Compound & Case & Functional & Remark & Result \\
\hline
amorphous InGaZnO$_{4}$ with a low mass density of 4.75 g cm⁻³ & In atom (bonded to 5 O; 3.78 Å from the defect) at an O vacancy holding one H (charge +1; as H on metal; the missing O was bonded to 2 In and 1 Ga; nearest metals Ga at 1.8 Å, In at 2.3 Å, In at 2.4 Å, Ga at 3.3 Å and Zn at 3.4 Å) & LAK on r2SCAN geometries & such values missed their lab check, which had only other elements; a learned potential made the glass & quadrupole coupling C_Q of ¹¹⁵In 285 MHz \\
the reaction acac* + CH3CH2OH* → Hacac* + CH3CH2O* on Ru(0001) & Hacac: acetylacetone (enol), acac: acetylacetonate & r2SCAN+rVV10//rev-vdW-DF2 & not checked against measurements & reaction energy (each species adsorbed separately) -0.16 eV \\